Calculated properties

PBEsol ΔSCF on r2SCAN+rVV10 geometries gives a C atom (in a molecule with no bond to the surface; bonded to 3 H and C) of intact adsorbed Si(nPr)Cl3 on SiO2 (amorphous, 4.1 surface OH per nm²) (coverage 0.69 × 10¹⁴ cm⁻²) (remark: its lab check passed, but had no case like this; one small patch, and a learned potential made the glass; the surface is metastable, as it has a lower form) a C 1s binding energy (referenced to the vacuum level of the adsorbate-free surface, calibrated to one measured line) of 289.44 eV.